Calculated properties

With LAK on r²SCAN geometries, we obtain for the metal atom (of those within 4 Å) whose 1s level changes most at an O vacancy (charge +2) in amorphous In-Ga oxide (In:Ga = 2:1) (remark: such values missed their lab check; a learned potential made the glass; some sites aren't minima in HSE06; some sites include a lasting rearrangement of the glass) a gallium-71 quadrupolar coupling magnitude C_Q averaged across 4 sites where the atom is gallium of 19.4 MHz, a ⁷¹Ga QCC magnitude (C_Q), min. of 4 sites where the metal is Ga of 9.1 MHz, a highest gallium-71 quadrupolar coupling magnitude C_Q across 4 sites where the atom is gallium of 30.7 MHz and a ⁷¹Ga NMR C_Q magnitude spread (1σ, 4 sites where that atom is Ga) of 10.9 MHz.
Calculations on tetragonal (P42/nmc) Hf0.5Zr0.5O2:Ga with Ga at a cation-site fraction of 6.25% and compensating V_O at an O-site fraction of 1.56% (in-plane lattice fixed to the polar phase's (111) plane at -3% biaxial strain, most stable orientation of this phase, one Hf15Zr15Ga2O63 special quasirandom structure) with r²SCAN+rVV10 (remark: the tetragonal cell is distorted, and is tetragonal only on average) yield an effective CN of Ga of 4.1, an average bond length of Ga of 1.906 Å, an effective CN of Hf of 6.3, an average bond length of Hf of 2.117 Å, an effective CN of Zr of 6.3 and an average bond length of Zr of 2.132 Å.
With PBEsol ΔSCF on r²SCAN+rVV10 geometries, we obtain for a C atom (in C4H10Al; bonded to 3 H and C; 1.5 Å above the adsorbate-free surface's top heavy atom) of the adsorbed product of the step O-H* + AlEt3 → O-AlEt2* + C2H6 on α-cristobalite SiO2(101) surface with 4.9 single silanol groups per nm² (adsorbed at a surface density of 0.61 × 10¹⁴ per cm²) (remark: not checked against measurements; the product may have lower forms) an EB(C 1s) − EB(C 1s of C bonded to 3 H and C in gaseous AlEt3) of -0.91 eV.
With DFT (r2SCAN), we obtain for an O atom (bonded to 2 In and 1 Zn; 2.85 Å from the defect) at interstitial H (charge -1; as H on metal; nearest metals In at 1.9 Å, In at 1.9 Å, In at 2.4 Å, Zn at 2.7 Å and In at 3.0 Å) in amorphous In-Ga-Zn oxide (In:Ga:Zn = 10:1:1) (remark: not checked against measurements; a learned potential made the glass; usually not the lowest form at this charge; without the cell's charged background, about 0.2 eV higher per unit of positive charge; with the core hole its sign may differ) an initial-state O 1s core-level binding energy shift relative to the O average in the defect-free film of -0.30 eV and an initial-state ΔBE(O 1s) vs. the same atom without the defect of 0.03 eV.
With PBEsol + Boltzmann transport with a constant relaxation time, we obtain for o-RuScSi (r2SCAN-optimized geometry with lattice parameters b < a < c) (remark: the same calculation in r2SCAN missed its lab check on Hall coefficients for a constant mean free path; so anisotropic that a polycrystal's value can lie far from the mean) a 295 K ordinary Hall coeff. (low field, B along a, − for electrons, + for holes) of 1.35 ×10⁻¹⁰ m³/C, a 295 K ordinary Hall coeff. (low field, B along b, − for electrons, + for holes) of 2.02 ×10⁻¹⁰ m³/C, a low-field ordinary Hall coefficient RH at 295 K for B ∥ c of 4.20 ×10⁻¹⁰ m³/C and an orientation-averaged normal Hall coefficient at 295 K (low field, negative for n-type conduction) of 2.52 ×10⁻¹⁰ m³/C.
With hybrid DFT (HSE06), we obtain for tin substituting for hafnium in baddeleyite-type hafnium oxide (charge +1, spin 1/2, about C1 symmetry, nucleus: Hf with 7 O at 2.04 to 2.24 Å, 2.24 Å from the atom with the most spin) (remark: the isotropic part lacks core polarization) an isotropic hyperfine coupling constant of ¹⁷⁷Hf of -14.2 MHz and an axial part (A∥ − A_iso)/2 of the ¹⁷⁷Hf hyperfine tensor of -0.71 MHz.
Calculations on the reaction PhEt* → cyclo[C(CHCH3)CHCHCHCHCH]* + H* on Mo(110) (PhEt: ethylbenzene) with harmonic transition-state theory on RPBE//rev-vdW-DF2 yield a log10 k_fwd (s⁻¹) at 200 °C of 9.7, a log10 k_fwd (s⁻¹) at 300 °C of 10.3, a log10 k_fwd (s⁻¹) at 400 °C of 10.6, a log10 of the reverse rate coefficient in s⁻¹ per surface site at 300 °C, for unit coverages of the reacting species of 7.3 and a log10 of the probability of reaction per surface impingement from the gas at 300 °C of -0.7.
With optB86b-vdW, we obtain for a 5-layer stack of WS2 in AbA BcB CaC AbA BaB stacking (stacking order: bottom → top, anions: uppercase) (remark: not checked against measurements) an energy of the valence band top measured from the vacuum level above of -5.374 eV and a conduction band minimum relative to the top vacuum level of -4.294 eV.
Calculations on a free-standing (001) slab of polar orthorhombic (Pca21) ZrO2 with 6 cation layers (polar c axis, 1×2 cell, 2 OH⁻ on the P+ face and 2 H⁺ on the P− face, 2 Al_Zr + 1 V_O per 53 Å² cell, Al in the outermost cation layer of the P+ face) with LDA on r²SCAN+rVV10 geometries (remark: not checked against measurements; includes a lasting rearrangement of the host) yield an E_sol (α-Al2O3 and m-ZrO2 references) of 0.544 eV per Al.
Calculations on the reaction CH3C(O)O* → CH3CO* + O* on Cu(111) with harmonic transition-state theory on RPBE//rev-vdW-DF2 yield a log10 k_fwd (s⁻¹) at 200 °C of -10.2, a log10 k_fwd (s⁻¹) at 300 °C of -6.3, a log10 k_fwd (s⁻¹) at 400 °C of -3.6 and a log10 of the reverse rate coefficient in s⁻¹ per surface site at 300 °C, for unit coverages of the reacting species of 9.6.
Calculations on V_O near the m-HfO2(001)/a-SiO2 interface (distance from interface 1 into m-HfO2: 3.4 Å, site bonded to 3 hafnium atoms) with HISS (remark: one site in one model; the defect moves or rebonds away from this site; the same calculation in HSE06 missed its lab check) yield a Fermi level above the monoclinic HfO2 VBM at which charge states +2 and 0 have equal formation energy of 5.05 eV.
Calculations on LiAu3 (Pm-3m) (r2SCAN structure) with r²SCAN + spin-orbit coupling yield a ρ₀λ product (constant mean free path approximation) of 13.8 ×10⁻¹⁶ Ω m².